Calculated properties

Task: estimate the TPSS result for AgInSn (space group P3m1, No. 156).
Answer: density of states within about 0.2 eV of the Fermi level 0.437 states/eV per atom and mean Fermi velocity 9.711 10⁵ m/s

Task: estimate the PET-OMat-S (machine-learned potential) result for AgCuCoSn (space group Pmm2, No. 25).
Answer: shear modulus (Hill average) 32.36 GPa, Young's modulus (Hill average) 88.10 GPa, Poisson's ratio (Hill average) 0.361, longitudinal speed of sound in a polycrystal 3.981 km/s, transverse speed of sound in a polycrystal 1.855 km/s and elastic Debye temperature 249.9 K